When Ni on Si's site in Si2N2O in Cmc21 (charge -1, spin 3/2, about C1 symmetry, nucleus: Si with 1 O at 1.63 Å and 3 N at 1.69 to 1.73 Å, 3.05 Å from the atom with the most spin) is calculated with PBEsol on HSE06 geometries, the N↑ − N↓ in the atom's Voronoi cell is 0.014 electrons.

When the surface reaction CHC(O)CCHO_ads → CHCC(CH)O_ads + O_ads on single-crystal Ir(100) is calculated with rev-vdW-DF2 (remark: not checked against measurements), the surface reaction energy ΔE, each adsorbate in its own cell is 0.17 eV.

When the band of the antisymmetric C-H stretch of CH3 bonded to N (2 modes per cell) at the reacting site before the step NMe2* + H* → HNMe2 (earlier: HNMe2 dissociates at a bond to H) on pristine Rh(111) (1.0 nm² supercell) is calculated with DFT (PBEsol), the mean bond length ⟨r⟩ of the stretching bonds is 1.108 Å.

When the germanium-fluorine pair (Ge_Ga–F_i) in wurtzite gallium nitride in P63mc (charge 0, Cs symmetry, local vibrational mode: the 3rd highest of 8 found about its light atoms, mostly of atoms other than the defect's F) is calculated with r2SCAN meta-GGA (remark: further local modes may be missing), the fractional contribution to the kinetic energy of the mode from one nitrogen atom located 2.31 Å from the defect fluorine is 0.48, the fractional contribution to the kinetic energy of the mode from one nitrogen atom located 2.30 Å from the defect fluorine is 0.30 and the fraction of the mode's kinetic energy localized on the defect's F atom is 0.09.

We ran r2SCAN meta-GGA on a Zn atom (bonded to 5 O; to 6 O without the defect; 2.67 Å from the defect) at an O vacancy holding one H (charge +1; as H on metal; the missing O was bonded to 2 In and 2 Zn; nearest metals In at 1.8 Å, In at 2.1 Å, Zn at 2.4 Å, Zn at 2.7 Å and Zn at 2.9 Å) in amorphous 5:1:6 indium-gallium-zinc oxide (remark: such values missed their lab check; a learned potential made the glass; includes a lasting rearrangement of the glass) and found that its ⁶⁷Zn quadrupole coupling C_Q (eQV_zz/h) is -20.4 MHz and its ηQ is 0.81.

When AsH3 on the hydroxylated (001) facet of monoclinic-phase HfO2 bearing 7.6 bridging OH nm⁻² (molecular adsorption, coverage 0.95 nm⁻²) is calculated with r²SCAN+rVV10, the surface distortion energy is 0.18 eV, the adsorbate strain energy (distortion/interaction analysis) is 0.03 eV, the ΔE_int of the deformed adsorbate and slab is -0.69 eV, the ΔEc,nl on adsorption (nonlocal dispersion term) is -0.24 eV, the ΔZPE of adsorption is 0.06 eV and the largest harmonic wavenumber of the adsorbed species is 2246 cm⁻¹.

When perovskite BaTiO3 with 1 La and 1 K for Ba per 8 formula units (most stable configuration found, cell and ions fully relaxed, Cm symmetry) is calculated with DFT-LDA (remark: not checked against measurements), the computed electronic band gap is 2.06 eV.

When polar o-phase (Pca21) Hf0.5Zr0.5O2(001) with RuAl(110) top and bottom contacts shorted together (8 cation planes thick, ordered alloy, CsCl-type RuAl strained to fit the film, abrupt single-domain model, polarization counted from cubic fluorite, with 1/2 O removed and 1/2 N added for each outermost cation at its top interface) is calculated with LDA on r²SCAN+rVV10 geometries (remark: not checked against measurements), the polarisation-induced change in mean electron barrier Δφn (both interfaces, up state minus down state) is 0.00 eV and the energy per unit area for upward polarization relative to downward is -0.03 J/m².

We ran rev-vdW-DF2 on r²SCAN+rVV10 geometries on one S atom on free-standing graphene with a six-atom hole (one ring) (where it lands) and found that its m_opp,max within the PAW sphere is 0.51 μB and its μ_max (PAW sphere) is 0.51 μB.

When Ti on Ge's site at the 30° Shockley partial in Ge in Fd-3m (Burgers vector 1/6⟨112⟩, line along ⟨110⟩, glide plane (111), core structure: glide set, with its core atoms paired along the line, one defect per 16.1 Å of line) is calculated with HSE06 on r²SCAN geometries (remark: the same calculation in r2SCAN missed its lab check in Si; an electronic state is unsure), the segregation energy from the bulk (charge state -1) to the dislocation core (charge state 0), Fermi level at mid-gap, sign chosen so that positive means attraction is 0.87 eV and the binding energy to the dislocation in charge state 0 (positive = attractive) is 0.88 eV.

When vacancy-trapped fluorine in hexagonal rhenium (Re) in P63/mmc (F coordinated by 3 Re) is calculated with RPBE on rescaled r²SCAN geometries (remark: not checked against measurements), the Eb of interstitial F to the vacancy (no ZPE, Eb > 0 for attraction) is 3.58 eV and the vacancy trap binding energy for the fluorine interstitial (attraction positive, r2SCAN ZPVE included) is 3.62 eV.

We ran ωB97M(2) with measured sublimation enthalpies and rev-vdW-DF2's formation energy of the solid on the reaction TiCpCl3(g) + 7/2 SiH2I2(g) → TiSi2(s) + 3/2 SiCl2(g) + 5/2 C2H2(g) + 7/2 H2(g) + 7 I(g) (remark: the same calculation in ωB97M-V missed its lab check) and found that its heat of reaction at 298 K (ΔH) is 19.46 eV.

When Al(CH3)3 adsorbed on Al/Sc-terminated Al3Sc(111) precovered with 2.5 (MeCp) per nm² (2.03 nm² cell) is calculated with rev-vdW-DF2 (remark: the surface itself rearranges; may include a further rebuilding of the surface), the longest Al-C bond length in the adsorbate is 1.98 Å.

When an arsenic interstitial defect in zircon (ZrSiO4) (chemical potentials referenced to the elemental phases) is calculated with HSE06 hybrid DFT (remark: a lower state may be missing; an unsure finite-size correction; not checked against measurements), the formation energy in the +5 charge state with the Fermi level at the valence band maximum is -6.95 eV.

When a threefold-coordinated Ga atom with one dangling bond and three N neighbours, near the interface between SiO2 and the polar faces of GaN (0.7 Å into the GaN from interface 1, the Ga face, (0001), of GaN against SiO2, total charge 0, reaction: among the atoms of Ga-H + H′2, a step that breaks Ga-O, Ga-H and H-H and forms Ga-H and H-H) is calculated with HSE06 + transition-state theory with a kT/h prefactor (remark: one path at one site in one model; a more direct path may be much lower; the products have a lower arrangement; not checked against measurements), the log10 kr (s⁻¹, ZPE-corrected, T = 125 °C) is 9.8 and the log10 kr (s⁻¹, ZPE-corrected, T = 400 °C) is 11.3.

We ran HSE06 on r²SCAN geometries on a Ga atom (bonded to 4 O; to 5 O without the defect; 2.10 Å from the defect) at an O vacancy (charge 0; the missing O was bonded to 3 Ga; nearest metals Ga at 2.1 Å, Ga at 2.1 Å, Ga at 2.3 Å, Ga at 3.0 Å and Ga at 3.2 Å) in amorphous form of Ga2O3 (remark: such values missed their lab check; a learned potential made the glass) and found that its ⁷¹Ga quadrupole coupling C_Q (eQV_zz/h) is 17.0 MHz.

We ran RPBE on Ga solute atom at the [1-10]-axis Σ3 symmetric tilt CSL boundary on the (111) plane of bcc Mo (solute coverage of one atom per 0.69 nm²) (remark: only its sign in r2SCAN was checked against measurements) and found that its Δ(2γ_int) per solute atom in the Rice-Wang model, solute at its most stable site on either fracture surface (negative = embrittling) is -0.85 eV.

We ran r²SCAN molecular dynamics on the recoil ejection of AlCl3 from the surface of reconstructed OH-terminated amorphous Al2O3 after addition of HCl at 5.4 per nm² (1.11 nm² cell, 0 K, one simulation of a 5.273 eV kick along the outward normal to the whole AlCl3 unit, which is anchored by 1 Al-O bond and whose Al sits 1.57 Å below the top atom) (remark: may be off, as the trajectory didn't conserve energy well; a learned potential made the glass) and found that its change in potential energy ΔU at t = 19.3 fs is 0.81 eV, its change in potential energy ΔU at t = 41.8 fs is 1.96 eV, its change in potential energy ΔU at t = 73.3 fs is 3.44 eV, its change in potential energy ΔU at t = 158.8 fs is 3.16 eV, its change in potential energy ΔU at t = 337.3 fs is 4.08 eV and its change in potential energy ΔU at t = 464.8 fs is 3.81 eV.

When the C2H4⁺ + HfF4 + 2e⁻ fragmentation channel of gas-phase HfF4(C2H4) under electron impact is calculated with CCSD(T)//ωB97X-D3(BJ) (remark: not checked against measurements), the thermodynamic threshold energy at 0 K is 10.79 eV.

We ran r²SCAN-D4//ωB97X-D3(BJ) on the precursor complex for gas-phase protolysis, WOF4 + HN(CH3)2 → WO(N(CH3)2)F3 + HF (2S+1 = 1) (remark: not checked against measurements) and found that its enthalpy relative to the separated reactants at 298 K is -118.3 kJ mol⁻¹.

When substitutional rhenium on the magnesium site in tetragonal ordered Mg0.5Zn0.5Se in P-4m2 (alloy with ordered site occupancies) is calculated with HSE06 hybrid DFT, the minimum Re–Se interatomic distance in charge state +3 is 2.34 Å, the distance of the Re atom from the lattice site, charge +3 is 0.01 Å, the minimum Re–Se interatomic distance in charge state 0 is 2.56 Å and the distance of the Re atom from the lattice site, charge 0 is 0.07 Å.

When the recoil ejection of N from the surface of AlN(0001) partially F-terminated, 3 F to every 4 top-layer Al (N atom 2.23 Å below the topmost atom, with 4 N-Al bonds to the surface, recoil along the outward surface normal, 1.00 nm² cell, 0 K) is calculated with r2SCAN meta-GGA (remark: not checked against measurements), the single-point removal energy of neutral N with no geometry optimization is 11.10 eV.

When Al(Me-amd)I adsorbed on Al-terminated NiAl(100) (Me-amd: N,N'-dimethylacetamidinate) is calculated with rev-vdW-DF2 (remark: this method missed its lab check; some starts fell apart, so it may be short-lived), the formation energy (reference states: Al(s), CH4(g), NH3(g), HI(g), H2(g)) is -0.56 eV.

When a Zn atom (bonded to 4 O at 1.96 to 2.08 Å) in amorphous ternary oxide containing indium and zinc in a mole ratio of 1 to 2 (undefected host, quenched structure no. 6) is calculated with HSE06 on r²SCAN geometries (remark: such values missed their lab check; a learned potential made the glass), the ⁶⁷Zn quadrupole coupling C_Q (eQV_zz/h) is -19.3 MHz.